Simulation summary

rhombohedral perovskite CoLaO3
functional: r2SCAN+U
ρ: 7.12 g/cc
energy above the convex hull of competing phases: -25 meV/atom
measured: density = 7280 kg/m³, or 7.28 g/cm³ (298 K, from lattice constants)

Zn2Ca3P2H4 (space group #139)
functional: PBE
ρ: 3.12 g/cc
energy above the convex hull of competing phases: 20 meV/atom
cohesive energy: 2.80 eV per atom

CuBa2BS4 (space group #70)
functional: PBE
ρ: 4.24 g/cc
energy above the convex hull of competing phases: 99 meV/atom
cohesive energy: 4.43 eV per atom

ordered Cs0.5K0.5Au (space group #225)
functional: r2SCAN
ρ: 6.68 g/cc
energy above the convex hull of competing phases: 51 meV/atom
cohesive energy: 2.40 eV per atom

MnBa4O5 (space group #2)
functional: r2SCAN+U
ρ: 5.90 g/cc

MoRuGe (space group Pnma), no spin
functional: r2SCAN
ρ: 10.15 g/cc
cohesive energy: 5.34 eV per atom
Fermi-level density of states: 0.79 per eV per atom

Ni7Ca3B2 (space group #166)
functional: r2SCAN
ρ: 5.79 g/cc
cohesive energy: 4.58 eV per atom
Fermi-level density of states: 0.21 per eV per atom

RuLaBa2O6 (space group #4)
functional: r2SCAN
ρ: 6.35 g/cc
cohesive energy: 5.69 eV per atom

NiRbF3 (space group #194)
functional: r2SCAN+U
ρ: 4.61 g/cc
energy above the convex hull of competing phases: 12 meV/atom
measured: NiRbF3 (6H, P63/mmc): density = 4.742 g/cm³ (single crystal, X-ray density, X-ray diffraction)

NbCo2Ge (space group #225)
functional: r2SCAN
ρ: 8.99 g/cc
energy above the convex hull of competing phases: 187 meV/atom
cohesive energy: 5.14 eV per atom
Fermi-level density of states: 0.30 per eV per atom

Ni3K2O4 (space group #166)
functional: r2SCAN
ρ: 4.03 g/cc
energy above the convex hull of competing phases: 25 meV/atom
cohesive energy: 4.26 eV per atom

VTiBr6 (space group #5)
functional: r2SCAN+U+rVV10
ρ: 4.28 g/cc
energy above the convex hull of competing phases: 4 meV/atom

Rh3ReHf3Mg (space group #160)
functional: PBE
ρ: 12.90 g/cc
energy above the convex hull of competing phases: 33 meV/atom
cohesive energy: 6.43 eV per atom
Fermi-level density of states: 0.35 per eV per atom

BiPb3Zr5 (space group #193), spin polarization neglected
functional: r2SCAN
ρ: 10.09 g/cc
cohesive energy: 4.75 eV per atom
Fermi-level density of states: 0.43 per eV per atom

HgCs2Te (space group #225)
functional: r2SCAN+rVV10
ρ: 5.68 g/cc
energy above the convex hull of competing phases: 12 meV/atom
cohesive energy: 2.14 eV per atom

M'-type TaLuO4
functional: r2SCAN
ρ: 9.74 g/cc
energy above the convex hull of competing phases: -63 meV/atom
cohesive energy: 7.43 eV per atom
measured: TaLuO4 (phase not stated): density = 9.75 g/cm³

ordered Ba0.5Sr0.5ZrO3 (space group #63)
functional: r2SCAN
ρ: 5.80 g/cc
energy above the convex hull of competing phases: 14 meV/atom
cohesive energy: 6.81 eV per atom

orthorhombic perovskite LuNdO3
functional: PBE
ρ: 8.38 g/cc
energy above the convex hull of competing phases: 25 meV/atom

Fe2CaSe4 (space group #97)
functional: r2SCAN
ρ: 4.53 g/cc
cohesive energy: 3.97 eV per atom

PtThLu (space group #63)
functional: r2SCAN
ρ: 13.19 g/cc
cohesive energy: 6.16 eV per atom
Fermi-level density of states: 0.81 per eV per atom

Ta3HgS6 (space group #63)
functional: r2SCAN
ρ: 7.08 g/cc
energy above the convex hull of competing phases: 14 meV/atom
cohesive energy: 5.27 eV per atom
Fermi-level density of states: 0.33 per eV per atom

HfLuB8 (space group #65)
functional: r2SCAN
ρ: 7.72 g/cc
energy above the convex hull of competing phases: 173 meV/atom
cohesive energy: 6.48 eV per atom
Fermi-level density of states: 0.15 per eV per atom

TaCr2O6 (space group #60)
functional: r2SCAN+U+rVV10
ρ: 6.89 g/cc
energy above the convex hull of competing phases: 34 meV/atom
Fermi-level density of states: 0.21 per eV per atom

LiZnH2(BH4) (space group Cc)
functional: PBE
ρ: 1.67 g/cc
energy above the convex hull of competing phases: 99 meV/atom
cohesive energy: 2.63 eV per atom